{"formula": "GeO8SiSr4", "sg": "No. 22", "case": "+1.5% shear, axes [100] and [001]", "xc": "PET-OMat-S (machine-learned potential)", "energy relative to the unstrained cell [meV/atom]": 0.343, "shear stress [GPa]": 0.470}
{"formula": "AgAu3Fr4S4", "sg": "No. 12", "xc": "r2SCAN meta-GGA", "volume [Å³ per atom]": 35.8}